First-principles data

Mg5Sn3(CN2)2N6 [R-3m] by hybrid DFT (HSE06) → calculated direct band gap 3.38 eV
LuY(BO3)2 [R-3], wavelength: 589 by HSE06 with independent particles, at long wavelengths → HSE06 independent-particle refractive index in the long-wavelength limit 1.73, static birefringence Δn (HSE06, IPA) 0.049
AlF3 [Fd-3m] by DFT (r2SCAN) → ρ 2.50 g/cm3, energy relative to the most stable decomposition products 20 meV per atom, cohesive energy (E_coh) 5.41 eV atom⁻¹ [experiment: AlF3 (R-3c): cohesive energy = 5.35 eV per atom (heats of formation); AlF3 (trigonal, R-3c): density = 3.1 g/cm³]
Mg2TaN2 [P-3m1] by r²SCAN+rVV10 → enthalpy of formation -0.96 eV atom⁻¹
MnCu3 [P63/mmc] by DFT (r2SCAN) → bulk modulus 136 GPa
InAl11O17 [P63/mmc] by DFT (r2SCAN) → total magnetic moment per atom 0.00 μ_B/atom
strontiofluorite (SrF2) by hybrid DFT (HSE06) → calculated direct band gap 9.19 eV
ScGa7N8(021) surface [Cm] by DFT (r2SCAN) → E_surf 1.72 J/m2